compound	system	theory	remark	result
SiH3Cl* → SiH2Cl* + H* over Si-terminated CoSi2(111) in the presence of 3.4 acetylacetonate (acac) per nm²	1.49 nm² cell, acac: acetylacetonate	harmonic transition-state theory on RPBE//rev-vdW-DF2	the layer has a lower arrangement that the search missed; a lower path, on which other bonds change too, may exist; a lower path may have been missed; DFT didn't follow the whole path	log10(reaction probability per collision from the gas) at 300 °C, site blocking by the layer ignored -22.2
the reaction H2O* → OH* + H* on Mo(321) precovered with 6.3 I per nm²	1.11 nm² cell	harmonic transition-state theory on optB88-vdW//rev-vdW-DF2	the same calculation in rev-vdW-DF2 missed its lab check on clean surfaces' barriers; any barrier to entering the layer is left out	log10(reaction probability per collision from the gas) at 300 °C, site blocking by the layer ignored -0.7
the reaction Rh(C2H4)2(acac)* → Rh(CH3C(O)CHC(CH2)O)(C2H4)2* + H* on Rh(111) precovered with 10.2 H per nm²	1.57 nm² cell, acac: acetylacetonate	harmonic transition-state theory on r2SCAN+rVV10//rev-vdW-DF2	the same calculation in rev-vdW-DF2 missed its lab check on clean surfaces' barriers; any barrier to entering the layer is left out; the slab's lower magnetic state isn't used; may be too fast, as any rise to the separated fragments isn't counted	log10(reaction probability per collision from the gas) at 300 °C, site blocking by the layer ignored 0.0
reaction Ru(C2H5)Cp(CO)2* → Ru(C2H5)Cp(CO)* + CO* on Ru(0001) precovered with 10.1 O per nm²	1.59 nm² cell	harmonic transition-state theory on rev-vdW-DF2	this method missed its lab check on clean surfaces' barriers; any barrier to entering the layer is left out; may be too fast, as any rise to the separated fragments isn't counted	log10(reaction probability per collision from the gas) at 300 °C, site blocking by the layer ignored 0.0
dissociation of adsorbed Si2H6 into adsorbed SiH3SiH2 and H on F-precovered Ir(211) (12.8 F atoms per nm²)	1.09 nm² cell	harmonic transition-state theory on r2SCAN+rVV10//rev-vdW-DF2	the same calculation in rev-vdW-DF2 missed its lab check on clean surfaces' barriers; the layer rearranges into a higher form than its reference, and a lower one may exist; the barrier may be too low, as DFT didn't follow the whole path; an earlier saddle may be higher	log10(reaction probability per collision from the gas) at 300 °C, site blocking by the layer ignored 0.0
Al(CH3)2Cl* → Al(CH3)Cl* + CH3* on Al/Ni-terminated NiAl(110) with 22.4 Ni/nm² preadsorbed	0.94 nm² cell	harmonic transition-state theory on rev-vdW-DF2	this method missed its lab check on clean surfaces' barriers; the surface itself rearranges; may be too fast, as any rise to the separated fragments isn't counted	log10 of the probability of reaction per surface impingement from the gas at 300 °C 0.0
the reaction Si3H8* → SiH3SiH2* + SiH3* on Ni-terminated δ-Ni2Si(100) (axes b < a < c) precovered with 2.9 CH2CHCH2 per nm²	1.05 nm² cell	harmonic transition-state theory on rev-vdW-DF2	this method missed its lab check on clean surfaces' barriers; the layer rearranges into a higher form than its reference, and a lower one may exist	log10(reaction probability per collision from the gas) at 300 °C, site blocking by the layer ignored 0.0
reaction Si2H6* → SiH3SiH2* + H* on Si-terminated TaSi2(10-12) precovered with 7.9 CH3 per nm²	1.53 nm² cell	harmonic transition-state theory on optB88-vdW//rev-vdW-DF2	the same calculation in rev-vdW-DF2 missed its lab check on clean surfaces' barriers; the layer has a lower arrangement that the search missed; the layer rearranges into a higher form than its reference, and a lower one may exist; the barrier may be too low, as DFT didn't follow the whole path; any barrier to entering the layer is left out	log10(reaction probability per collision from the gas) at 300 °C, site blocking by the layer ignored -5.4
SiH3Cl* scission to SiH3* + Cl* on Si-terminated PtSi (011) (axis convention b < a < c) precovered by 17.7 Pt nm⁻²	1.58 nm² cell	harmonic transition-state theory on rev-vdW-DF2	this method missed its lab check on clean surfaces' barriers; the path may rise further; only an estimate, as no saddle converged; further bonds break past the saddle	log10 of the probability of reaction per surface impingement from the gas at 300 °C 0.0